Computed values

When GaBaGeH [#156] is calculated with HSE06 + SOC, the 600 K thermoelectric power (TEP) without doping is -288 μV/K and the 900 K thermoelectric power (TEP) without doping is -230 μV/K.
When VGaInF$_{6}$ [#149] is calculated with r2SCAN+U, the In RMS displacement per axis at 298 K is 0.177 angstrom, the Ga RMS displacement per axis at 298 K is 0.121 angstrom, the V RMS displacement per axis at 298 K is 0.122 angstrom and the F RMS displacement per axis at 298 K is 0.151 angstrom.